Computed values

We ran r²SCAN+rVV10 on CsV3O8 [P2_1/m] and found that its enthalpy of formation is -2.58 eV atom⁻¹.

When Sc5Sb4Te [Immm] is calculated with G0W0 from r²SCAN, the excited-electron lifetime at 2 eV from one-shot GW is 3.6 fs, the mean free path for inelastic scattering of 2 eV electrons at the G0W0 level is 0.6 nm, the mean free path for inelastic scattering of 5 eV electrons at the G0W0 level is 0.8 nm, the G0W0 quasiparticle lifetime of holes 2 eV below the Fermi level is 16.1 fs and the inelastic mean free path (IMFP) of 2 eV holes from G₀W₀ is 4.8 nm.

We ran DFT-r2SCAN on MgV4W5 [P4/mmm] and found that its transport spin polarisation Pt (negative for minority spin) is -3 %, its smallest principal plasma frequency is 2.57 eV, its intraband plasma frequency maximised over crystal directions is 5.31 eV, its bulk resistivity times mean free path, ρ0λ is 10.4 10⁻¹⁶ Ω m², its product of bulk resistivity and mean free path along the most favourable axis is 7.8 10⁻¹⁶ Ω m² and its resistivity scaling figure of merit ρ0 × λ (worst axis) is 30.8 10⁻¹⁶ Ω m².

We ran r²SCAN's bands fitted to HSE06's (with spin-orbit coupling) on Cu2S [P43212] and found that its band gap used in the calculation (HSE06 with spin-orbit coupling) is 1.46 eV.

We ran G0W0 from r²SCAN (with r²SCAN's spin-orbit coupling added) on Mg2CdTe3 [Cc] and found that its theoretical minimum direct band gap (G0W0+SOC) is 3.02 eV and its theoretical offset of the smallest direct gap above the band gap in G0W0 with SOC is 0.00 eV.

We ran DFT-HSE06 on RbNa2P [Pmmn] and found that its theoretical energy gap is 0.86 eV.

We ran DFT-HSE06 on CuAu2AsO4 [P1] and found that its theoretical direct gap Eg^dir is 1.78 eV, its theoretical Eg (with SOC) is 1.49 eV, its ρ is 7.62 g/cm³ and its energy relative to competing phases is 266 meV per atom.

We ran DFT-r2SCAN on V4AlSiC2 [P-6m2] and found that its ρ is 5.10 g/cm³, its energy relative to competing phases is 28 meV per atom, its energy of cohesion is 5.86 eV atom⁻¹ and its density of states at the Fermi energy is 0.45 per eV per atom.

When CaYO(BO3) [Pnma] is calculated with DFT-r2SCAN, the theoretical energy gap is 4.95 eV.

We ran r²SCAN+rVV10 on Cu6Zn3As4S12 [P1] and found that its atomic volume is 18.8 Å³ per atom.

We ran DFT-r2SCAN on Cu2ZnSiTeS3 [Cm] and found that its optical dielectric constant is 7.70, its frequency of the lowest-lying optic mode at the zone centre is 73 cm-1, its max. Gamma-point phonon frequency (incl. LO/TO splitting) is 504 cm-1 and its mean wavenumber of the polar vibrational modes is 171 cm-1.

When the (110) surface of Mg2InSn3 [Cmmm] is calculated with DFT-r2SCAN (remark: perhaps lowered by a distortion), the surface energy σ is 0.47 J/m^2.

We ran DFT-HSE06 on BeTe [F-43m] and found that its theoretical energy gap is 2.67 eV. Experimentally, BeTe (F-43m) has a band gap of 2.8 eV (indirect).

We ran r²SCAN+rVV10, with independent particles on Ni2MnGa [I4/mmm] and found that its film extinction coefficient at 365 nm is 1.99 and its film refractive index at 365 nm is 2.76.

We ran r²SCAN+rVV10 on LiSr4CuO4(CO3)2 [I-42m] and found that its enthalpy of formation is -2.40 eV atom⁻¹.

We ran r²SCAN+rVV10 on Hg2TeO5 [Pna2_1] and found that its enthalpy of formation is -0.81 eV atom⁻¹.